DFT results

Mg2MnCl6 (C2/m) by r2SCAN+rVV10 (remark: doubtful) -> mean electron effective mass 1.95 m_e
MgCdS2 (Pna21), (010) surface, 4.1 Å film by r2SCAN -> electron affinity 3.3 eV
BaAuO2 (P6_3/mmc) by PBEsol -> density of states within about 0.4 eV of the Fermi level 1.074 states/eV per atom
LaNi4Zn2 (I4/mmm) by BEEF-vdW -> density of states within about 0.4 eV of the Fermi level 0.840 states/eV per atom
CdCN2 (R-3m), Fe substituting for Cd, 1 in 13 by PET-OMat-S (machine-learned potential) -> substitution energy 0.9 eV
BaLa2Pt(11-20) slab (R-3m), 10.6-Å-thick slab by r2SCAN -> surface energy 0.7 J/m2
InAl2P2As(010) slab (Cm), 4.0-Å-thick slab by HSEsol -> electron affinity 3.5 eV
Fe7Co2PtNi4 (P2/m), Pd substituting for Co, 1 in 4 by PBEsol -> substitution energy -0.1 eV
Ba3SrMg2Si4O14 (Cm) by HSE06 -> density 4.111 g/cm³, mean distance to the nearest neighbour 1.820 Å, lattice constant a 11.50 Å, lattice constant b 11.61 Å, lattice constant c 5.353 Å, β of the conventional cell 90.47 °
NbMo3S2Se6 (Cm), neutral S on the Se site (site 2 of 6), 24-atom supercell, elemental reference states by PET-OMat-S (machine-learned potential) (remark: doubtful: it includes the strain energy of another functional's geometry) -> formation energy -0.4 eV
ScGe2TaO8 (I-4), Nb substituting for Ta, 1 in 4 by r2SCAN -> substitution energy 0.8 eV
SrS2 (C2/c), P on the S site, sublattice concentration 1/16 by optPBE-vdW -> net spin moment of the cell 1 μB, largest spin moment on one atom 0.263 μB
Sc8Bi3SbS4 (Fmm2) by r2SCAN -> density of states within about 0.4 eV of the Fermi level 0.488 states/eV per atom, energy of mixing from Sc2SbS and Sc2BiS in the Pmmn structure 1.425 meV/atom
GdAl3C3 (P6_3/mmc) by HSE06 -> density of states within about 0.4 eV of the Fermi level 0.015 states/eV per atom, largest spin moment on one atom 7.002 μB
Cu2ZnGeSe3Te (Cm) by r2SCAN -> density of states within about 0.4 eV of the Fermi level 0.101 states/eV per atom
Cd2HgSSe2 (Cmc2_1) by PBEsol -> shear modulus (Hill average) 15.24 GPa, Young's modulus (Hill average) 41.81 GPa, Poisson's ratio (Hill average) 0.372, longitudinal speed of sound in a polycrystal 3.451 km/s, transverse speed of sound in a polycrystal 1.559 km/s
AcBr2I(110) slab (Cmcm), 8.9-Å-thick slab by HISS -> calculated band gap 4.2 eV
MgCdZnTe3 (C2) by HSE06 -> calculated band gap 2.2 eV
GdSeO3Cl (Pnma), F substituting for O (2-fold site), 1 in 12 by SevenNet-0 (machine-learned potential) -> substitution energy -0.5 eV
HfZrSeO5 (Pm) by r2SCAN+D3(BJ) -> lattice constant a 4.050 Å, lattice constant b 3.283 Å, lattice constant c 7.999 Å, density 6.722 g/cm³, mean distance to the nearest neighbour 1.923 Å, mean distance from Hf to its 8 nearest neighbours 2.160 Å
Ti2Pt2NiCuAl2 (P-4m2), Ga on the Ni site, sublattice concentration 1/4 by vdW-DF-cx -> density of states within about 0.4 eV of the Fermi level 0.568 states/eV per atom
Sr2Au4SnGe3 (P-4m2) by PBEsol -> volume 22 Å³/atom
MnGaB(110) slab (Cmmm), 11.1-Å-thick slab by HSEsol -> net magnetic moment 0.9 μB/atom
SnGe3 (Imm2), (010) surface, 6.8 Å film, hydrogen-capped by HISS (remark: doubtful: this k-mesh is coarse for a metal) -> electron affinity 4.0 eV